r2SCAN on r2SCAN+rVV10 geometries run on bare NiSi(010), in the setting Pnma, whose b is the shortest axis, surface Si atom (bonded to 4 Ni and Si, and to In of the adsorbate; level with the adsorbate-free surface's top heavy atom) beside intact adsorbed InCl3, coverage 0.89 per nm² (remark: the thin slab distorts; the surface is metastable, as it has a lower form; partly dissociated, with a bond stretched by over 18%; at best metastable, as a reacted form is lower) finished: ground-state Bader charge of Si = 0.23 e, Bader charge on core-ionised Si, counting the hole's positive charge = -0.54 e